{"compound": "low-density a-InGaZnO4 (ρ = 5.53 g/cm³)", "system": "In atom (neighbours O at 2.08, 2.12, 2.13, 2.15 and 2.25 Å; nearest metal Zn at 2.95 Å; 6.61 Å from the defect) at an O vacancy holding one H (charge 0; as H on metal; the missing O was bonded to 1 In, 1 Ga and 1 Zn; nearest metals Zn at 1.8 Å, In at 2.4 Å, Ga at 2.8 Å, In at 3.2 Å and Zn at 3.4 Å)", "method": "LAK on r²SCAN geometries", "remark": "a learned potential made the glass; it may ionize in a larger cell; this form is never the stable one in HSE06", "local s spin magnetization inside the PAW sphere [electrons]": 0.002, "spin-up minus spin-down p occupancy of the atom's PAW sphere [electrons]": 0.000, "d spin density integrated over the atom's PAW sphere [electrons]": 0.000}